{"formula": "Mg1 Mo2 O4", "sg": "#227", "xc": "r²SCAN+U+rVV10", "share of the heat-carrying phonons' scattering that is by four-phonon collisions at 300 K by the Boltzmann equation in r2SCAN+U [%]": 22.0, "free path beyond which half of the heat is carried at 300 K by the Boltzmann equation in r2SCAN+U [nm]": 144.0}
{"formula": "NiTeO4", "sg": "I41md", "case": "temperature: 300", "xc": "r²SCAN+U", "share of the heat-carrying phonons' scattering that is by four-phonon collisions at 300 K by the Boltzmann equation in r2SCAN+U [%]": 3.8, "free path beyond which half of the heat is carried at 300 K by the Boltzmann equation in r2SCAN+U [nm]": 70.0}
{"formula": "Cu1 O3 Ta1", "sg": "#12", "xc": "r²SCAN+U", "share of the heat-carrying phonons' scattering that is by four-phonon collisions at 300 K by the Boltzmann equation in r2SCAN+U [%]": 20.0, "rise in the lattice thermal conductivity in r2SCAN+U at 300 K with one isotope of each element [%]": 0.17}